{"formula": "monoclinic hafnium oxide", "case": "tungsten interstitial (Wᵢ), charge -3, spin 1/2, about C1 symmetry, nucleus: Hf with 7 O at 2.06 to 2.35 Å and 1 W at 2.73 Å, 2.73 Å from the atom with the most spin", "xc": "DD-PBE0 on HSE06 geometries", "remark": "hardly checked against measurements for such a metal; this charge is never the stable one; the isotropic part lacks core polarization", "Hf-177 isotropic HFCC [MHz]": 24.3, "¹⁷⁷Hf anisotropic hyperfine parameter b (A∥ = a + 2b) [MHz]": 2.10}